When AcAgTe$_{2}$ in P$\bar{4}$2$_{1}$m is calculated with r²SCAN+rVV10, the magnetic moment is 0.00 Bohr magnetons per atom.